r2SCAN and HSE06 run on Y3BeCrS7 [P63] finished: maximum polar LO phonon wavenumber = 555 cm-1
r2SCAN and r2SCAN+rVV10 run on monoclinic TeO3 [C2/m] finished: maximum polar LO phonon wavenumber = 726 cm-1
DFT (r2SCAN) run on spinel Rh2CdO4 finished: maximum polar LO phonon wavenumber = 622 cm-1
r2SCAN and HSE06 run on monoclinic WGd2O6 [P2/c] finished: maximum polar LO phonon wavenumber = 850 cm-1
r2SCAN+U and HSE06 run on monoclinic CrKF3 [C2/m] finished: maximum polar LO phonon wavenumber = 593 cm-1
r2SCAN and HSE06 run on triclinic W2CuLi2O8 [P-1] finished: maximum polar LO phonon wavenumber = 956 cm-1
DFT (r2SCAN) run on tetragonal SrLi4N2 [I4_1/amd] finished: maximum polar LO phonon wavenumber = 754 cm-1
DFT (PBEsol) run on SrGd2O4 [Pnma] finished: maximum polar LO phonon wavenumber = 595 cm-1
r2SCAN and r2SCAN+rVV10 run on C18H6Mg3O12 [R-3] finished: maximum polar LO phonon wavenumber = 3166 cm-1
r2SCAN+U and HSE06 run on rhombohedral CoSiF6 [R-3] finished: maximum polar LO phonon wavenumber = 852 cm-1
r2SCAN+U and HSE06 run on PrCu3Fe4O12 [Im-3] finished: maximum polar LO phonon wavenumber = 645 cm-1
r2SCAN and HSE06 run on monoclinic MgAgP2O7 [C2] finished: maximum polar LO phonon wavenumber = 1246 cm-1
r2SCAN+U and HSE06 run on rhombohedral CrInF6 [R-3] finished: maximum polar LO phonon wavenumber = 669 cm-1
DFT (r2SCAN) run on rhombohedral Tb(HCO2)3 [R3m] finished: maximum polar LO phonon wavenumber = 3065 cm-1
DFT (r2SCAN) run on monoclinic MoInO4F [C2/m] finished: maximum polar LO phonon wavenumber = 1008 cm-1
DFT (r2SCAN) run on KHoBeF6 [P21/m] finished: maximum polar LO phonon wavenumber = 934 cm-1
DFT (r2SCAN) run on tetragonal PdNaPS4 [I4/mcm] finished: maximum polar LO phonon wavenumber = 612 cm-1
r2SCAN and r2SCAN+rVV10 run on alpha-PtO2 [P-3m1] finished: maximum polar LO phonon wavenumber = 651 cm-1
DFT (r2SCAN) run on KY3F10 [Fm-3m] finished: maximum polar LO phonon wavenumber = 556 cm-1
DFT (r2SCAN) run on half-Heusler FeTaSb [F-43m] finished: maximum polar LO phonon wavenumber = 360 cm-1
PBEsol+U run on rhombohedral WGd6O12 [R-3] finished: maximum polar LO phonon wavenumber = 655 cm-1
r2SCAN and r2SCAN+rVV10 run on monoclinic HgI2O6 [P2_1] finished: maximum polar LO phonon wavenumber = 796 cm-1
DFT (r2SCAN) run on monoclinic ZnMg2N2 [C2/m] finished: maximum polar LO phonon wavenumber = 731 cm-1
r2SCAN and r2SCAN+rVV10 run on orthorhombic GaPSe2S2 [P222] finished: maximum polar LO phonon wavenumber = 562 cm-1